DFT results

free-standing (112) slab of tetragonal (P42/nmc) Hf0.5Zr0.5O2 with 8 cation layers, indices in the a, b, c = 3.6, 3.6, 5.2 Å setting, Hf/Zr alternating plane by plane, after adsorption of 1 HF per side per 37 Å² cell | LDA on r2SCAN+rVV10 geometries (remark: not checked against measurements; it may have no barrier to the lower form; rough, as the bare film leaves this phase; only metastable) | energy change from the bare film (per HF taken up, negative if favorable): -2.447 eV
a free-standing (001) film of 6 cation layers cut from polar orthorhombic (Pca21) ZrO2, polar axis c, with 2 HF taken up on each face per 27 Å² cell, faces named by its polarization as cut | HSE06 on r2SCAN+rVV10 geometries (remark: not checked against measurements; the film left that phase as it relaxed, and what it became depends on the search; rough, as the bare film leaves this phase) | energy change from the bare film (per HF taken up, negative if favorable): -2.119 eV
free-standing (001) slab of tetragonal (P42/nmc) HfO2 with 6 cation layers, indexing cell 3.6 Å × 3.6 Å × 5.2 Å, H2O uptake of 4 per 25 Å² per side | HSE06 on r2SCAN+rVV10 geometries (remark: the same calculation in r2SCAN+rVV10 missed its lab check; the film left that phase as it relaxed, and what it became depends on the search) | energy change from the bare film (per H2O taken up, negative if favorable): -0.931 eV